First-principles data

Crystal  Symmetry  Functional  Shear modulus [GPa]  Young's modulus [GPa]
NaAgGeS3  No. 9  r²SCAN  10  28
Sr4Ti4O11  No. 123  r²SCAN  106  264